Relaxed structures from a DFT study of a Si dangling bond (backed by two Si and one O) near the interface of HfSiO4 on Si(001)

They can include metastable forms and reference structures, such as a clean host or a free molecule. Learned potentials proposed many of the starting structures, and made any amorphous part.

A reaction's end (ClH4Hf19O88Si123, net moment 1 μB), relaxed in r2SCAN:
235
Lattice="10.8885 0 0 0 10.8885 0 -1.2979 0.0441 32.6726" pbc="T T T"
O 1.221 3.947 0.046
O 9.256 1.441 0.13
O 3.607 6.825 0.063
Si 0.263 5.23 0.443
Si 4.84 5.782 0.428
Si 5.643 10.254 0.429
Si 8.114 2.511 0.626
Si 7.448 8.66 0.602
Si 10.359 0.36 0.68
Si 2.295 2.894 0.729
Si 2.564 7.932 0.716
Si 9.343 4.191 1.718
Si 6.493 1.245 1.752
Si 6.469 6.884 1.775
Si 3.859 9.54 1.836
Si 3.858 4.158 1.888
Si 9.202 9.577 1.865
Si 1.056 1.425 2.027
Si 1.117 6.731 2.047
Si 5.206 2.694 3.132
Si 7.905 5.501 3.069
Si 2.484 0.009 3.208
Si 10.573 8.182 3.202
Si 7.869 0.033 3.262
Si 10.596 2.858 3.272
Si 5.142 8.162 3.261
Si 2.521 5.436 3.369
Si 6.58 4.096 4.474
Si 9.207 6.828 4.546
Si 1.099 9.534 4.543
Si 3.822 1.395 4.557
Si 9.24 1.434 4.578
Si 6.515 9.542 4.603
Si 1.095 4.111 4.669
Si 3.84 6.838 4.675
Si 5.16 0.035 5.939
Si 10.632 0.042 5.887
Si 7.894 2.779 5.929
Si 5.235 5.438 5.916
Si 10.592 5.5 5.941
Si 7.88 8.178 5.944
Si 2.46 2.72 5.962
Si 2.441 8.208 5.961
Si 9.274 9.563 7.25
Si 1.088 1.363 7.309
Si 6.535 1.403 7.275
Si 3.841 4.105 7.274
Si 9.254 4.123 7.309
Si 1.072 6.849 7.297
Si 6.546 6.807 7.321
Si 3.804 9.57 7.319
Si 7.909 0.026 8.604
Si 5.189 2.759 8.641
Si 2.463 5.478 8.611
Si -0.273 8.217 8.641
Si 2.443 0.026 8.69
Si -0.27 2.746 8.655
Si 7.906 5.466 8.693
Si 5.169 8.185 8.661
Si 3.837 1.411 9.997
Si 9.23 1.38 9.998
Si 1.124 4.12 9.984
Si 6.525 4.103 10.04
Si 3.789 6.827 10.018
Si 9.271 6.861 10.011
Si 1.08 9.539 10.037
Si 6.571 9.553 9.987
Si 5.215 0.045 11.319
Si -0.234 5.495 11.326
Si -0.307 0.017 11.352
Si 7.865 2.711 11.389
Si 2.511 2.796 11.353
Si 5.154 5.48 11.383
Si 2.44 8.175 11.407
Si 7.903 8.193 11.387
Si 1.123 1.393 12.595
Si 9.268 4.131 12.623
Si 6.523 6.83 12.742
Si 3.895 9.562 12.666
Si 6.486 1.363 12.796
Si 3.842 4.138 12.808
Si 1.081 6.804 12.787
Si 9.237 9.563 12.767
Si 2.512 0.06 13.921
Si -0.202 2.788 13.892
Si 7.876 5.397 14.022
Si -0.317 8.164 14.12
Si 5.196 8.238 14.108
Si 5.163 2.751 14.21
Si 2.484 5.498 14.186
Si 7.829 10.87 14.15
Si 9.288 1.484 15.2
Si 1.241 9.541 15.259
Si 1.058 4.072 15.405
Si 9.079 6.836 15.416
Si 3.65 1.417 15.475
Si 3.88 6.898 15.54
Si 6.618 4.064 15.553
Si 6.644 9.639 15.889
Si -0.059 0.206 16.329
Si -0.509 5.319 16.573
Si 5.614 5.846 16.706
Si 8.373 2.953 16.784
Si 2.733 8.544 16.819
Si 4.841 10.84 16.827
Si 1.976 2.449 16.864
Si 7.309 7.497 16.907
H 7.422 10.338 17.01
O 0.87 1.233 17.224
O 9.367 4.196 17.223
O 3.802 9.686 17.54
Cl 9.799 9.744 17.522
O 0.29 6.179 17.689
O 5.277 0.879 18.119
O 8.244 2.033 18.095
H 5.206 5.465 18.081
O 2.057 8.208 18.27
O 2.282 2.926 18.378
O 7.655 7.485 18.515
Hf 0.559 7.183 19.316
Si 4.745 1.022 19.633
O 3.115 0.661 19.674
O -0.318 0.451 19.91
Hf 3.182 9.429 19.891
Hf 8.828 1.714 19.972
O 9.793 5.872 20.04
O 9.906 8.506 19.964
Hf 1.496 2.112 20.059
O 4.137 7.742 20.087
O -0.142 3.259 20.195
O 7.494 0.383 20.313
O 5.065 2.461 20.267
O 4.322 5.059 20.265
O 1.926 6.258 20.31
O 1.263 9.227 20.339
Hf 8.225 7.268 20.405
O 8.295 3.625 20.466
O 5.181 10.546 20.472
Si -0.231 9.84 20.586
Si 3.494 6.383 20.734
Si 9.679 4.383 20.758
Si 4.229 3.643 21.04
O 2.683 3.209 21.129
O 7.564 8.979 21.289
Si 6.598 10.36 21.449
O 7.022 6.212 21.7
O 1.376 0.976 21.945
O 9.312 1.66 22.134
O 3.144 9.767 22.069
O -0.599 9.909 22.153
O 9.907 4.725 22.337
O 3.582 6.587 22.315
O 9.248 7.356 22.412
O 4.879 3.9 22.532
O 5.703 9.247 22.619
Si 2.659 0.298 22.749
O 6.894 0.56 22.666
O 3.833 1.354 22.934
Si 7.994 1.662 23.142
Hf 7.309 8.01 23.224
Si 9.624 6.027 23.273
Hf 4.099 8.195 23.337
Hf -0.188 0.426 23.372
O 7.292 3.095 23.395
Hf 6.532 5.041 23.366
O 5.7 6.967 23.922
O 2.054 7.997 24.045
O 8.221 5.881 24.117
O 1.853 10.905 24.143
Hf 4.576 2.675 24.22
O 0.022 6.173 24.217
O 8.878 1 24.38
O 7.812 9.145 24.688
Si 1.324 6.816 24.905
O 5.665 1.284 25.038
O -0.242 10.041 25
O 5.604 4.38 25.196
O 2.432 5.666 25.223
O 3.964 9.211 25.177
O 3.004 3.111 25.338
Hf 1.736 9.428 25.754
Hf 8.842 10.323 25.819
Si 2.521 4.388 26.214
O 0.951 7.674 26.229
Si 5.899 1.088 26.602
Si 4.528 9.256 26.699
O 7.439 0.685 26.942
O 1.059 4.273 26.937
O -1.058 1.178 26.964
O 5.652 8.15 27.07
O 5.065 10.711 27.109
Hf 5.703 4.416 27.234
O 5.605 2.486 27.32
O 1.205 10.62 27.257
O 8.97 9.172 27.422
O 3.577 4.61 27.457
O 3.157 9.088 27.531
O 7.624 4.71 27.742
Si 0.204 0.777 27.834
O 1.13 2.019 28.402
Si 5.799 7.648 28.631
Hf 8.405 1.102 28.697
O 5.186 6.141 28.655
Hf 0.597 4.096 28.785
O 9.568 3.21 28.9
Si 8.467 8.894 28.922
Si 8.646 4.604 28.992
O 7.381 7.678 29.015
O 3.543 0.852 29.054
O -0.923 5.615 29.056
O -0.594 0.31 29.201
O 5.249 3.809 29.548
O 7.836 10.27 29.486
Si 2.316 1.699 29.576
O 1.62 5.718 29.64
O 4.904 8.568 29.591
Hf 3.675 5.048 29.701
Hf 3.348 9.783 29.658
O 7.171 2.081 29.799
O -1.086 8.514 29.829
O 2.408 3.31 29.899
O 1.619 8.771 29.926
O 7.722 4.562 30.335
Si 6.547 3.411 30.436
Hf 0.181 7.022 30.392
O 1.588 0.664 30.605
Hf 0.202 10.101 30.742
O 3.989 5.391 31.586
O 3.86 10.272 31.553
O -0.949 6.107 31.714
H 6.577 8.3 31.907
O 6.111 3.207 31.97
O -1.033 10.799 32.043
O 0.407 8.428 32.059
H 1.704 2.232 32.315

A reaction's end (ClH4Hf19O88Si123, net moment 1 μB), relaxed in r2SCAN under constraints:
235
Lattice="10.8885 0 0 0 10.8885 0 -1.2979 0.0441 32.6726" pbc="T T T"
O 1.203 3.954 0.049
O 9.246 1.448 0.13
O 3.595 6.832 0.058
Si 0.251 5.242 0.439
Si 4.828 5.789 0.423
Si 5.63 10.263 0.431
Si 8.105 2.519 0.622
Si 7.434 8.668 0.606
Si 10.351 0.366 0.675
Si 2.28 2.902 0.731
Si 2.553 7.941 0.713
Si 6.479 1.257 1.749
Si 9.328 4.203 1.715
Si 6.452 6.893 1.778
Si 3.843 9.55 1.837
Si 3.844 4.168 1.886
Si 9.19 9.588 1.864
Si 1.042 1.433 2.029
Si 1.103 6.743 2.044
Si 5.189 2.704 3.132
Si 7.888 5.51 3.072
Si 2.466 0.017 3.212
Si 10.558 8.191 3.202
Si 7.854 0.044 3.26
Si 10.579 2.867 3.271
Si 5.124 8.171 3.263
Si 2.504 5.446 3.367
Si 6.56 4.107 4.478
Si 9.191 6.84 4.548
Si 1.077 9.544 4.548
Si 3.804 1.406 4.559
Si 9.22 1.448 4.578
Si 6.497 9.554 4.602
Si 1.078 4.122 4.667
Si 3.819 6.848 4.676
Si 5.143 0.046 5.942
Si 10.607 0.055 5.891
Si 7.873 2.79 5.933
Si 5.212 5.449 5.919
Si 10.575 5.51 5.942
Si 7.86 8.191 5.945
Si 2.441 2.731 5.963
Si 2.419 8.217 5.965
Si 1.066 1.375 7.31
Si 6.512 1.418 7.283
Si 3.817 4.118 7.28
Si 9.234 4.136 7.311
Si 6.525 6.82 7.321
Si 1.051 6.859 7.302
Si 3.783 9.58 7.32
Si 9.242 9.584 7.258
Si 7.875 0.046 8.625
Si 5.164 2.773 8.65
Si 2.442 5.489 8.624
Si -0.302 8.232 8.635
Si 2.422 0.037 8.689
Si -0.292 2.757 8.656
Si 7.883 5.478 8.693
Si 5.148 8.197 8.663
Si 3.809 1.423 10.004
Si 9.208 1.403 10.012
Si 1.095 4.128 9.99
Si 6.505 4.115 10.048
Si 3.78 6.836 10.026
Si 9.238 6.885 10.006
Si 1.054 9.547 10.028
Si 6.527 9.572 10.006
Si -0.326 0.024 11.348
Si -0.27 5.517 11.312
Si 5.162 0.057 11.352
Si 7.841 2.735 11.412
Si 2.482 2.802 11.36
Si 5.152 5.493 11.402
Si 2.416 8.188 11.395
Si 7.871 8.214 11.392
Si 1.083 1.403 12.604
Si 9.224 4.198 12.64
Si 3.806 9.585 12.694
Si 6.469 1.366 12.814
Si 3.827 4.138 12.802
Si 1.062 6.809 12.758
Si 6.493 6.874 12.77
Si 9.216 9.578 12.764
Si -0.256 2.814 13.859
Si 2.426 0.075 13.992
Si 7.858 5.474 14.079
Si -0.326 8.166 14.082
Si 5.133 8.274 14.123
Si 5.15 2.762 14.216
Si 2.449 5.488 14.159
Si 7.81 10.86 14.177
Si 9.228 1.545 15.186
Si 1.136 9.528 15.342
Si 1.069 4.018 15.365
Si 3.678 1.391 15.499
Si 3.811 6.891 15.514
Si 6.581 4.114 15.554
Si 9.195 6.94 15.593
Si 6.495 9.482 15.677
Si -0.133 0.292 16.322
Si -0.434 5.258 16.583
Si 5.521 5.85 16.715
Si 8.312 3.009 16.792
H 9.668 7.855 16.762
Si 2.704 8.534 16.82
Si 4.885 10.786 16.821
Si 2.003 2.433 16.858
Si 7.188 7.521 16.927
O 0.854 1.247 17.217
O 9.374 4.195 17.214
O 3.814 9.647 17.509
Cl 9.071 10.166 17.63
O 0.444 5.992 17.732
O 5.339 0.803 18.116
O 8.112 2.144 18.118
H 5.095 5.434 18.072
O 2.034 8.2 18.271
O 2.3 2.914 18.369
O 7.548 7.498 18.528
Hf 0.583 7.107 19.304
O 3.143 0.638 19.641
Si 4.777 0.991 19.617
O -0.261 0.441 19.876
Hf 8.838 1.69 19.921
O 9.944 8.495 19.855
Hf 3.196 9.414 19.913
Hf 1.508 2.088 20.045
O 9.78 5.85 20.003
O 4.147 7.72 20.071
O 5.082 2.441 20.235
O -0.126 3.245 20.158
O 7.495 0.392 20.314
O 4.338 5.039 20.259
O 1.945 6.241 20.349
Hf 8.238 7.275 20.377
O 1.293 9.203 20.366
O 8.311 3.589 20.474
Si -0.208 9.816 20.533
O 5.197 10.528 20.482
Si 9.69 4.36 20.734
Si 3.52 6.365 20.741
Si 4.249 3.616 21.023
O 2.704 3.179 21.118
O 7.601 8.983 21.279
Si 6.619 10.354 21.453
O 7.047 6.212 21.676
O 1.4 0.951 21.928
O 9.336 1.634 22.095
O 3.179 9.754 22.074
O -0.607 9.889 22.095
O 9.948 4.718 22.304
O 3.637 6.573 22.318
O 9.287 7.347 22.37
O 4.911 3.875 22.512
O 5.739 9.233 22.615
Si 2.68 0.285 22.745
O 6.914 0.557 22.668
O 3.848 1.345 22.931
Si 8.028 1.66 23.113
Si 9.661 6.02 23.236
Hf 7.351 7.996 23.209
Hf -0.177 0.39 23.328
Hf 6.563 5.029 23.342
Hf 4.14 8.184 23.344
O 7.345 3.1 23.374
O 5.744 6.959 23.921
O 2.087 7.989 24.033
O 8.256 5.882 24.08
O 1.865 10.891 24.131
Hf 4.58 2.676 24.211
O 0.055 6.167 24.184
O 8.912 0.995 24.352
O 7.842 9.14 24.671
Si 1.348 6.81 24.887
O 5.675 1.293 25.028
O -0.229 10.019 24.973
O 5.625 4.374 25.177
O 2.454 5.66 25.213
O 3.983 9.213 25.175
O 3.012 3.106 25.335
Hf 1.747 9.424 25.74
Hf 8.863 10.325 25.801
Si 2.532 4.385 26.208
O 0.966 7.666 26.209
Si 5.913 1.094 26.591
Si 4.539 9.265 26.698
O 7.452 0.685 26.924
O -1.047 1.181 26.95
O 1.07 4.279 26.93
O 5.665 8.162 27.069
O 5.071 10.724 27.103
Hf 5.714 4.42 27.219
O 1.211 10.621 27.237
O 5.625 2.491 27.313
O 3.59 4.609 27.449
O 8.981 9.174 27.408
O 3.168 9.092 27.528
O 7.632 4.718 27.735
Si 0.215 0.779 27.82
O 1.139 2.02 28.392
O 5.193 6.146 28.647
Si 5.808 7.652 28.628
Hf 8.414 1.105 28.681
Hf 0.605 4.1 28.777
O 9.575 3.214 28.888
Si 8.476 8.897 28.908
Si 8.653 4.607 28.985
O 7.391 7.681 29.009
O 3.544 0.851 29.056
O -0.916 5.619 29.052
O -0.586 0.312 29.186
O 5.256 3.813 29.54
O 7.844 10.274 29.469
Si 2.317 1.702 29.574
O 1.626 5.723 29.634
O 4.912 8.57 29.591
Hf 3.683 5.051 29.694
Hf 3.353 9.782 29.656
O 7.18 2.082 29.788
O -1.079 8.518 29.819
O 2.413 3.314 29.892
O 1.621 8.778 29.924
O 7.729 4.562 30.328
Si 6.554 3.41 30.426
Hf 0.186 7.027 30.388
O 1.583 0.677 30.606
Hf 0.201 10.11 30.738
O 3.983 5.399 31.582
O 3.852 10.273 31.554
O -0.95 6.116 31.709
H 6.561 8.308 31.91
O 6.111 3.209 31.959
O -1.041 10.808 32.035
O 0.401 8.438 32.054
H 1.688 2.241 32.315

A reaction's end (ClH4Hf19O88Si123, net moment 1 μB), relaxed in r2SCAN:
235
Lattice="10.8885 0 0 0 10.8885 0 -1.2979 0.0441 32.6726" pbc="T T T"
O 9.248 1.447 0.131
O 1.207 3.953 0.05
O 3.597 6.831 0.06
Si 0.253 5.24 0.441
Si 4.831 5.789 0.424
Si 5.631 10.262 0.433
Si 8.106 2.518 0.623
Si 7.437 8.668 0.607
Si 10.353 0.365 0.677
Si 2.283 2.901 0.732
Si 2.555 7.94 0.715
Si 9.33 4.202 1.717
Si 6.482 1.255 1.751
Si 6.455 6.892 1.779
Si 3.845 9.548 1.838
Si 3.847 4.167 1.888
Si 9.192 9.586 1.866
Si 1.044 1.432 2.03
Si 1.106 6.741 2.046
Si 5.192 2.703 3.134
Si 7.891 5.509 3.074
Si 2.469 0.016 3.214
Si 10.56 8.19 3.204
Si 7.856 0.043 3.262
Si 10.582 2.866 3.272
Si 5.127 8.17 3.264
Si 2.507 5.445 3.369
Si 6.563 4.106 4.479
Si 1.08 9.543 4.55
Si 3.807 1.404 4.561
Si 9.223 1.446 4.58
Si 9.194 6.838 4.551
Si 6.5 9.552 4.604
Si 1.081 4.12 4.668
Si 3.822 6.847 4.677
Si 5.146 0.044 5.944
Si 10.611 0.053 5.892
Si 7.877 2.788 5.934
Si 5.216 5.448 5.921
Si 10.578 5.508 5.944
Si 7.863 8.19 5.947
Si 2.443 2.729 5.965
Si 2.422 8.216 5.966
Si 1.069 1.373 7.313
Si 6.516 1.416 7.284
Si 3.821 4.116 7.281
Si 9.237 4.134 7.313
Si 6.528 6.818 7.324
Si 1.056 6.856 7.304
Si 3.786 9.578 7.322
Si 9.247 9.581 7.258
Si 7.88 0.042 8.625
Si 5.169 2.771 8.65
Si 2.447 5.488 8.626
Si -0.298 8.229 8.636
Si 2.425 0.034 8.691
Si -0.289 2.755 8.66
Si 7.886 5.476 8.695
Si 5.151 8.195 8.667
Si 3.814 1.42 10.003
Si 9.211 1.399 10.014
Si 1.099 4.128 9.991
Si 6.508 4.113 10.05
Si 3.785 6.833 10.032
Si 9.242 6.882 10.009
Si 1.058 9.542 10.031
Si 6.534 9.569 10.008
Si -0.323 0.018 11.35
Si 5.17 0.055 11.35
Si -0.265 5.517 11.316
Si 7.842 2.731 11.412
Si 2.489 2.801 11.358
Si 5.159 5.49 11.409
Si 2.418 8.183 11.401
Si 7.877 8.21 11.396
Si 1.094 1.397 12.595
Si 9.23 4.19 12.637
Si 3.818 9.58 12.69
Si 6.467 1.367 12.817
Si 3.83 4.136 12.807
Si 1.062 6.807 12.771
Si 6.507 6.867 12.781
Si 9.22 9.573 12.77
Si -0.247 2.805 13.849
Si 2.438 0.07 13.979
Si 7.87 5.455 14.088
Si -0.321 8.171 14.098
Si 5.138 8.267 14.124
Si 5.148 2.76 14.225
Si 2.452 5.484 14.168
Si 7.813 10.865 14.175
Si 9.25 1.535 15.176
Si 1.142 9.555 15.332
Si 1.071 4 15.361
Si 3.668 1.386 15.499
Si 3.814 6.89 15.522
Si 6.587 4.103 15.568
Si 9.205 6.936 15.611
Si 6.491 9.491 15.673
Si -0.176 0.251 16.377
Si -0.427 5.232 16.59
Si 5.539 5.858 16.716
Si 8.326 2.982 16.788
H 9.744 7.76 16.821
Si 2.696 8.542 16.811
Si 4.878 10.788 16.821
Si 1.979 2.407 16.86
Si 7.205 7.533 16.917
O 0.83 1.234 17.244
O 9.372 4.179 17.222
O 3.811 9.647 17.515
Cl 9.314 10.15 17.559
O 0.461 5.947 17.744
O 5.335 0.808 18.114
O 8.155 2.092 18.107
H 5.129 5.459 18.084
O 2.017 8.205 18.259
O 2.292 2.908 18.363
O 7.561 7.536 18.521
Hf 0.577 7.105 19.288
O 3.141 0.642 19.642
Si 4.773 0.996 19.615
O -0.275 0.443 19.892
Hf 8.841 1.702 19.939
O 9.941 8.503 19.858
Hf 3.191 9.418 19.906
Hf 1.501 2.088 20.037
O 9.772 5.857 19.996
O 4.139 7.724 20.063
O 5.079 2.446 20.233
O -0.134 3.248 20.159
O 7.507 0.381 20.305
O 4.326 5.043 20.255
O 1.934 6.252 20.347
Hf 8.233 7.282 20.374
O 1.292 9.213 20.365
O 8.303 3.602 20.468
Si -0.209 9.818 20.546
O 5.198 10.534 20.479
Si 9.685 4.369 20.729
Si 3.512 6.371 20.736
Si 4.241 3.62 21.02
O 2.698 3.179 21.111
O 7.599 8.985 21.281
Si 6.619 10.358 21.448
O 7.041 6.217 21.671
O 1.395 0.954 21.93
O 9.333 1.645 22.106
O 3.178 9.759 22.072
O -0.607 9.889 22.108
O 9.944 4.724 22.299
O 3.632 6.581 22.313
O 9.282 7.351 22.367
O 4.904 3.879 22.509
O 5.737 9.239 22.614
Si 2.677 0.289 22.744
O 6.911 0.566 22.658
O 3.846 1.349 22.93
Si 8.021 1.664 23.121
Si 9.656 6.025 23.234
Hf 7.347 8 23.209
Hf -0.178 0.396 23.336
Hf 6.555 5.035 23.339
Hf 4.135 8.19 23.34
O 7.336 3.103 23.377
O 5.739 6.962 23.917
O 2.084 7.992 24.033
O 8.25 5.885 24.075
O 1.864 10.893 24.131
Hf 4.582 2.678 24.209
O 0.048 6.173 24.185
O 8.903 0.995 24.357
O 7.839 9.141 24.672
Si 1.345 6.812 24.886
O 5.678 1.295 25.026
O -0.231 10.024 24.978
O 5.622 4.38 25.176
O 2.448 5.659 25.209
O 3.981 9.214 25.174
O 3.014 3.107 25.334
Hf 1.748 9.425 25.742
Hf 8.861 10.324 25.805
Si 2.53 4.386 26.207
O 0.965 7.667 26.209
Si 5.912 1.096 26.59
Si 4.538 9.266 26.698
O 7.45 0.685 26.927
O 1.069 4.278 26.93
O -1.049 1.179 26.952
O 5.666 8.165 27.07
O 5.067 10.727 27.1
Hf 5.713 4.423 27.217
O 1.209 10.62 27.24
O 5.624 2.494 27.31
O 3.588 4.612 27.447
O 8.978 9.173 27.411
O 3.167 9.093 27.527
O 7.631 4.72 27.734
Si 0.213 0.778 27.823
O 1.137 2.02 28.393
O 5.191 6.148 28.646
Si 5.806 7.654 28.629
Hf 8.412 1.106 28.684
Hf 0.603 4.1 28.777
O 9.573 3.214 28.888
Si 8.475 8.897 28.912
Si 8.652 4.608 28.984
O 7.388 7.682 29.012
O 3.545 0.852 29.056
O -0.917 5.619 29.053
O -0.587 0.312 29.189
O 5.255 3.814 29.54
O 7.843 10.274 29.472
Si 2.317 1.702 29.574
O 1.625 5.723 29.634
O 4.91 8.571 29.591
Hf 3.682 5.052 29.694
Hf 3.351 9.784 29.658
O 7.177 2.083 29.789
O -1.08 8.518 29.822
O 2.412 3.315 29.892
O 1.62 8.777 29.924
O 7.728 4.562 30.327
Si 6.552 3.411 30.427
Hf 0.185 7.026 30.39
O 1.585 0.675 30.605
Hf 0.201 10.109 30.739
O 3.983 5.399 31.582
O 3.853 10.274 31.555
O -0.949 6.114 31.711
H 6.563 8.308 31.911
O 6.111 3.208 31.96
O -1.04 10.807 32.038
O 0.403 8.436 32.055
H 1.691 2.239 32.316

A reaction's end (ClH4Hf19O88Si123, net moment 1 μB), relaxed in HSE06:
235
Lattice="10.8885 0 0 0 10.8885 0 -1.2979 0.0441 32.6726" pbc="T T T"
O 1.195 3.958 0.096
O 3.591 6.832 0.094
O 9.246 1.448 0.161
Si 0.241 5.241 0.485
Si 4.819 5.788 0.463
Si 5.624 10.264 0.471
Si 8.102 2.514 0.647
Si 10.345 0.366 0.713
Si 2.549 7.938 0.746
Si 7.425 8.675 0.654
Si 2.271 2.907 0.772
Si 9.319 4.201 1.747
Si 6.478 1.258 1.78
Si 6.446 6.893 1.812
Si 3.838 4.17 1.925
Si 3.839 9.547 1.869
Si 9.183 9.594 1.906
Si 1.036 1.433 2.064
Si 1.098 6.747 2.079
Si 7.885 5.511 3.102
Si 2.466 0.018 3.243
Si 5.19 2.707 3.164
Si 10.555 8.197 3.238
Si 7.85 0.051 3.296
Si 10.574 2.87 3.302
Si 5.121 8.172 3.294
Si 2.502 5.452 3.402
Si 6.561 4.109 4.507
Si 3.805 1.408 4.586
Si 9.219 1.452 4.611
Si 9.188 6.841 4.576
Si 1.08 9.548 4.579
Si 6.495 9.556 4.63
Si 1.075 4.125 4.696
Si 3.819 6.853 4.71
Si 10.613 0.06 5.916
Si 5.217 5.454 5.946
Si 5.144 0.049 5.968
Si 2.442 2.734 5.986
Si 7.876 2.796 5.963
Si 10.574 5.515 5.968
Si 2.422 8.223 5.995
Si 7.86 8.194 5.969
Si 1.071 1.38 7.336
Si 6.516 1.42 7.305
Si 3.821 4.121 7.298
Si 9.237 4.142 7.339
Si 6.529 6.825 7.348
Si 1.051 6.864 7.325
Si 3.787 9.586 7.348
Si 9.25 9.583 7.273
Si 7.888 0.044 8.633
Si 2.444 5.492 8.634
Si 2.428 0.045 8.713
Si -0.285 2.765 8.68
Si 5.17 2.779 8.664
Si 7.89 5.488 8.718
Si -0.296 8.239 8.657
Si 5.154 8.203 8.687
Si 3.819 1.431 10.019
Si 9.214 1.401 10.019
Si 1.108 4.136 10.009
Si 3.772 6.841 10.035
Si 9.252 6.89 10.032
Si 1.059 9.555 10.049
Si 6.55 9.574 10.018
Si 6.508 4.123 10.06
Si 5.19 0.068 11.342
Si -0.248 5.525 11.33
Si -0.316 0.039 11.361
Si 7.849 2.734 11.4
Si 2.495 2.811 11.371
Si 5.143 5.501 11.398
Si 2.417 8.191 11.405
Si 7.884 8.215 11.409
Si 1.105 1.411 12.611
Si 9.246 4.171 12.617
Si 3.84 9.587 12.662
Si 6.471 1.391 12.81
Si 3.833 4.149 12.816
Si 1.078 6.817 12.793
Si 6.495 6.86 12.759
Si 9.232 9.588 12.774
Si 2.481 0.079 13.93
Si -0.22 2.832 13.851
Si 7.854 5.427 14.008
Si -0.309 8.19 14.103
Si 5.152 8.277 14.08
Si 7.83 10.904 14.145
Si 5.156 2.774 14.221
Si 2.474 5.504 14.181
Si 9.27 1.553 15.166
Si 1.216 9.561 15.281
Si 1.06 4.059 15.386
Si 9.111 6.839 15.379
Si 3.66 1.408 15.478
Si 3.867 6.915 15.512
Si 6.627 4.092 15.55
Si 6.485 9.539 15.598
Si -0.088 0.272 16.27
Si -0.501 5.31 16.535
Si 5.646 5.906 16.663
Si 7.301 7.592 16.69
Si 1.977 2.434 16.829
Si 8.366 2.986 16.768
Si 2.742 8.552 16.772
Si 4.88 10.817 16.794
O 0.848 1.246 17.217
O 9.364 4.22 17.217
Cl 9.553 9.924 17.428
O 3.836 9.664 17.517
O 0.279 6.18 17.669
O 5.349 0.81 18.11
O 8.232 2.07 18.088
H 5.282 5.581 18.066
O 2.083 8.207 18.243
O 2.296 2.905 18.349
O 7.593 7.872 18.448
H 7.741 8.827 18.54
Hf 0.608 7.166 19.272
O 3.158 0.635 19.644
Si 4.786 0.99 19.606
Hf 3.204 9.401 19.825
O -0.293 0.42 19.867
Hf 8.848 1.68 19.927
O 9.926 8.486 19.89
Hf 1.531 2.089 20.012
O 9.781 5.836 20.018
O 4.154 7.72 20.072
O 5.097 2.432 20.243
O -0.119 3.227 20.174
O 7.545 0.31 20.282
O 4.361 5.038 20.274
O 1.959 6.227 20.276
O 1.289 9.196 20.31
O 8.321 3.583 20.467
Hf 8.284 7.208 20.495
Si -0.203 9.813 20.537
O 5.215 10.525 20.466
Si 9.703 4.338 20.74
Si 3.516 6.36 20.719
Si 4.261 3.609 21.024
O 2.719 3.173 21.1
O 7.572 8.933 21.279
Si 6.625 10.339 21.438
O 7.057 6.179 21.684
O 1.388 0.939 21.91
O 3.169 9.745 22.049
O 9.339 1.623 22.103
O -0.584 9.868 22.099
O 9.942 4.708 22.312
O 3.593 6.584 22.297
O 9.267 7.32 22.366
O 4.907 3.855 22.526
O 6.92 0.564 22.63
O 5.734 9.241 22.626
Si 2.663 0.268 22.721
O 3.818 1.334 22.943
Si 8.031 1.651 23.114
Hf 7.302 7.998 23.243
Hf -0.179 0.381 23.33
Si 9.644 5.994 23.253
Hf 4.094 8.193 23.321
O 7.369 3.098 23.374
Hf 6.546 4.99 23.391
O 5.711 6.947 23.898
O 2.069 7.974 24.041
O 8.239 5.88 24.087
O 1.847 10.869 24.107
Hf 4.525 2.664 24.226
O 0.03 6.174 24.192
O 8.902 0.977 24.351
O 7.838 9.125 24.688
Si 1.327 6.807 24.902
O 5.661 1.312 25.029
O -0.244 10.024 24.976
O 5.612 4.357 25.184
O 2.416 5.649 25.231
O 3.96 9.191 25.175
O 2.974 3.107 25.356
Hf 1.733 9.423 25.748
Hf 8.856 10.321 25.821
Si 2.504 4.383 26.236
O 0.941 7.67 26.21
Si 5.899 1.09 26.59
Si 4.508 9.26 26.703
O 7.433 0.677 26.93
O -1.072 1.169 26.973
O 1.052 4.274 26.963
O 5.626 8.153 27.079
O 5.05 10.721 27.078
O 1.188 10.643 27.216
O 5.607 2.482 27.316
Hf 5.693 4.409 27.256
O 8.969 9.174 27.427
O 3.575 4.608 27.46
O 3.136 9.109 27.524
Si 0.196 0.775 27.84
O 7.613 4.708 27.755
O 1.114 2.015 28.419
Si 5.778 7.65 28.638
Hf 8.396 1.097 28.697
O 5.168 6.143 28.664
Hf 0.582 4.093 28.808
O 9.554 3.202 28.901
Si 8.46 8.892 28.926
Si 8.635 4.592 29.003
O 7.362 7.689 29.008
O 3.518 0.845 29.078
O -0.935 5.598 29.081
O -0.6 0.3 29.2
O 7.833 10.268 29.483
Si 2.294 1.694 29.596
O 5.248 3.817 29.552
O 4.883 8.567 29.593
Hf 3.661 5.045 29.736
O 1.603 5.712 29.666
Hf 3.337 9.788 29.706
O 7.159 2.08 29.789
O -1.102 8.506 29.842
O 2.396 3.306 29.905
O 1.603 8.79 29.946
O 7.713 4.549 30.342
Si 6.54 3.4 30.444
Hf 0.162 7.019 30.431
O 1.566 0.67 30.626
Hf 0.178 10.104 30.769
O 3.96 5.39 31.614
O 3.848 10.271 31.588
O -0.959 6.107 31.747
O 6.108 3.192 31.974
H 6.552 8.32 31.957
O 0.401 8.428 32.074
O -1.05 10.799 32.073
H 1.67 2.255 32.343
